{"compound": "Fr3RbNa2BiAs", "space_group": "P3m1, #156", "method": "PET-MAD-S 1.6 (machine-learned potential)", "GH [GPa]": 7.49, "Hill-averaged Young's modulus [GPa]": 18.20, "elastic constant C11 [GPa]": 24.33, "elastic constant C12 [GPa]": 8.11, "elastic constant C13 [GPa]": 5.37, "elastic constant C33 [GPa]": 13.96}
{"compound": "Mn2Fe2Co3", "space_group": "R3m, #160", "method": "SevenNet-0 (machine-learned potential)", "GH [GPa]": 68.82, "Hill-averaged Young's modulus [GPa]": 191.0, "elastic constant C11 [GPa]": 420.2, "elastic constant C12 [GPa]": 225.3, "elastic constant C13 [GPa]": 178.0, "elastic constant C33 [GPa]": 548.1}
{"compound": "AgNiCuAl", "space_group": "Pmmm, #47", "method": "EAM (force field)", "remark": "doubtful: it relaxed to a cell whose proportions differ from the given one's by over 8%", "GH [GPa]": 35.50, "Hill-averaged Young's modulus [GPa]": 96.88, "Hill-averaged Poisson ratio": 0.365, "vL (polycrystal) [km s⁻¹]": 4.770, "vt (polycrystal) [km s⁻¹]": 2.201, "ΘD (elastic) [K]": 302.3}
{"compound": "Co2Cu2Al3", "space_group": "I4mm, #107", "method": "PET-OMat-S (machine-learned potential)", "GH [GPa]": 58.42, "Hill-averaged Young's modulus [GPa]": 154.5, "elastic constant C11 [GPa]": 183.3, "elastic constant C12 [GPa]": 122.7, "elastic constant C13 [GPa]": 133.4, "elastic constant C33 [GPa]": 160.1}
{"compound": "RuPt2Ni2Si5", "space_group": "P4mm", "method": "PET-OMat-S (machine-learned potential)", "GH [GPa]": 12.89, "Hill-averaged Young's modulus [GPa]": 37.77, "elastic constant C11 [GPa]": 206.9, "elastic constant C12 [GPa]": 173.1, "elastic constant C13 [GPa]": 169.5, "elastic constant C33 [GPa]": 219.0}
{"compound": "PdPb3P4", "space_group": "I-42m", "method": "SevenNet-l3i5 (machine-learned potential)", "GH [GPa]": 13.31, "Hill-averaged Young's modulus [GPa]": 37.83, "elastic constant C11 [GPa]": 91.99, "elastic constant C12 [GPa]": 73.23, "elastic constant C13 [GPa]": 73.29, "elastic constant C33 [GPa]": 97.88}
{"compound": "Ca2BiTaO6", "space_group": "C2/m, #12", "method": "MACE-MPA-0 (machine-learned potential)", "GH [GPa]": 51.62, "Hill-averaged Young's modulus [GPa]": 137.2, "relative energy vs. the Amm2 polymorph [meV/atom]": -68.10, "Hill-averaged Poisson ratio": 0.329, "vL (polycrystal) [km s⁻¹]": 5.560, "vt (polycrystal) [km s⁻¹]": 2.809}
{"compound": "Ta4V6PbSi", "space_group": "P-3m1, #164", "method": "PET-OMat-S (machine-learned potential)", "GH [GPa]": 68.22, "Hill-averaged Young's modulus [GPa]": 181.5, "elastic constant C11 [GPa]": 256.6, "elastic constant C12 [GPa]": 126.7, "elastic constant C13 [GPa]": 137.8, "elastic constant C33 [GPa]": 294.0}
{"compound": "Mg6CdAl", "space_group": "P4/mmm, #123", "method": "SevenNet-l3i5 (machine-learned potential)", "GH [GPa]": 9.20, "Hill-averaged Young's modulus [GPa]": 25.74, "elastic constant C11 [GPa]": 57.47, "elastic constant C12 [GPa]": 34.04, "elastic constant C13 [GPa]": 35.38, "elastic constant C33 [GPa]": 56.03}
{"compound": "Ga5N2As2Sb", "space_group": "Cm", "method": "PET-MAD-S 1.6 (machine-learned potential)", "GH [GPa]": 47.92, "Hill-averaged Young's modulus [GPa]": 121.6, "Hill-averaged Poisson ratio": 0.269, "Vickers hardness predicted by an empirical model [GPa]": 7.237, "vL (polycrystal) [km s⁻¹]": 5.087, "vt (polycrystal) [km s⁻¹]": 2.859}
{"compound": "ScAl2Ga2N5", "space_group": "C2", "method": "MACE-MPA-0 (machine-learned potential)", "GH [GPa]": 84.24, "Hill-averaged Young's modulus [GPa]": 215.3, "maximum zone-centre vibrational frequency of the computational cell [1/cm]": 756.5, "ΔE relative to the Imm2 ordered structure (40% unlike pairs) [meV/atom]": -0.001, "Hill-averaged Poisson ratio": 0.278, "vL (polycrystal) [km s⁻¹]": 7.939}
{"compound": "MgCoAl4O8", "space_group": "F-43m", "method": "MACE-MPA-0 (machine-learned potential)", "GH [GPa]": 93.28, "Hill-averaged Young's modulus [GPa]": 240.0, "elastic constant C11 [GPa]": 262.6, "elastic constant C12 [GPa]": 149.5, "elastic constant C44 [GPa]": 130.4, "Hill-averaged Poisson ratio": 0.286}
{"compound": "Pb3HgSe2Te2", "space_group": "Amm2, #38", "method": "PET-OMat-S (machine-learned potential)", "GH [GPa]": 14.50, "Hill-averaged Young's modulus [GPa]": 37.30, "Hill-averaged Poisson ratio": 0.286, "vL (polycrystal) [km s⁻¹]": 2.506, "vt (polycrystal) [km s⁻¹]": 1.372, "ΘD (elastic) [K]": 141.6}
{"compound": "Cu7Ag2", "space_group": "P-31m", "method": "EAM (force field)", "GH [GPa]": 18.02, "Hill-averaged Young's modulus [GPa]": 51.27, "elastic constant C11 [GPa]": 147.4, "elastic constant C12 [GPa]": 94.42, "elastic constant C13 [GPa]": 85.18, "elastic constant C33 [GPa]": 170.7}
{"compound": "Mn4Fe5Si3", "space_group": "Imm2", "method": "SevenNet-0 (machine-learned potential)", "GH [GPa]": 65.31, "Hill-averaged Young's modulus [GPa]": 175.1, "Hill-averaged Poisson ratio": 0.340, "vL (polycrystal) [km s⁻¹]": 6.082, "vt (polycrystal) [km s⁻¹]": 2.992, "ΘD (elastic) [K]": 448.9}
{"compound": "YCuZnGe2", "space_group": "I4mm, #107", "method": "PET-OMat-S (machine-learned potential)", "GH [GPa]": 21.11, "Hill-averaged Young's modulus [GPa]": 58.24, "elastic constant C11 [GPa]": 93.51, "elastic constant C12 [GPa]": 79.46, "elastic constant C13 [GPa]": 64.71, "elastic constant C33 [GPa]": 120.9}
{"compound": "Hf8Ru3Pd", "space_group": "P4/mmm", "method": "PET-OMat-S (machine-learned potential)", "GH [GPa]": 60.64, "Hill-averaged Young's modulus [GPa]": 159.5, "elastic constant C11 [GPa]": 263.2, "elastic constant C12 [GPa]": 83.06, "elastic constant C13 [GPa]": 105.4, "elastic constant C33 [GPa]": 190.6}
{"compound": "Mn5Fe3", "space_group": "Cmmm, #65", "method": "r2SCAN meta-GGA", "remark": "doubtful", "GH [GPa]": 55.88, "Hill-averaged Young's modulus [GPa]": 143.6, "Hill-averaged Poisson ratio": 0.284, "vL (polycrystal) [km s⁻¹]": 5.316, "vt (polycrystal) [km s⁻¹]": 2.917, "ΘD (elastic) [K]": 401.9}
{"compound": "ScAg2BiS4", "space_group": "P2/m, #10", "method": "PET-MAD-S 1.6+D3(BJ) (machine-learned potential)", "GH [GPa]": 19.82, "Hill-averaged Young's modulus [GPa]": 54.54, "Hill-averaged Poisson ratio": 0.376, "vL (polycrystal) [km s⁻¹]": 4.057, "vt (polycrystal) [km s⁻¹]": 1.811, "ΘD (elastic) [K]": 222.2}
{"compound": "In2Ga2STe5", "space_group": "Cm, #8", "method": "PET-OMAD-S (machine-learned potential)", "GH [GPa]": 16.17, "Hill-averaged Young's modulus [GPa]": 39.61, "Hill-averaged Poisson ratio": 0.225, "vL (polycrystal) [km s⁻¹]": 2.862, "vt (polycrystal) [km s⁻¹]": 1.705, "ΘD (elastic) [K]": 178.8}
{"compound": "PtNi2Ge4", "space_group": "R-3m, #166", "method": "PET-OMat-S (machine-learned potential)", "GH [GPa]": 49.27, "Hill-averaged Young's modulus [GPa]": 130.6, "elastic constant C11 [GPa]": 176.3, "elastic constant C12 [GPa]": 114.5, "elastic constant C13 [GPa]": 70.71, "elastic constant C33 [GPa]": 255.9}
{"compound": "BaWAs3", "space_group": "C2/m, #12", "method": "PET-OMat-S (machine-learned potential)", "GH [GPa]": 16.84, "Hill-averaged Young's modulus [GPa]": 43.58, "Hill-averaged Poisson ratio": 0.294, "vL (polycrystal) [km s⁻¹]": 3.065, "vt (polycrystal) [km s⁻¹]": 1.655, "ΘD (elastic) [K]": 178.0}
{"compound": "Ca2Sr2SiGe", "space_group": "P-4m2, #115", "method": "r2SCAN meta-GGA", "GH [GPa]": 21.56, "Hill-averaged Young's modulus [GPa]": 53.46, "elastic constant C11 [GPa]": 61.54, "elastic constant C12 [GPa]": 29.07, "elastic constant C13 [GPa]": 12.30}
{"compound": "Zr5Cu2In", "space_group": "I4/mmm, #139", "method": "PET-OMat-S (machine-learned potential)", "GH [GPa]": 39.24, "Hill-averaged Young's modulus [GPa]": 103.7, "elastic constant C11 [GPa]": 137.7, "elastic constant C12 [GPa]": 74.88, "elastic constant C13 [GPa]": 79.64, "elastic constant C33 [GPa]": 130.4}